Computed values

* amorphous multicomponent oxide with In, Ga and Zn cations in a mole ratio of 1:1:4, O atom (bonded to 2 In, 1 Ga and 1 Zn; 3.92 Å from the defect) at interstitial H (charge -1; as H on metal; nearest metals Zn at 1.7 Å, Zn at 1.7 Å, In at 2.8 Å, Ga at 3.0 Å and Zn at 3.4 Å): r2SCAN (remark: such values missed their lab check; a learned potential made the glass; usually not the lowest form at this charge) C_Q(¹⁷O) 4.04 MHz, asymmetry η$_Q$ of the quadrupole coupling tensor 0.48
* amorphous InGaZnO$_4$, O atom (bonded to 2 In, 1 Ga and 1 Zn at 1.94 to 2.19 Å), defect-free, melt-quenched sample 5: r2SCAN with semicore states (remark: such values missed their lab check; a learned potential made the glass) C_Q(¹⁷O) 2.10 MHz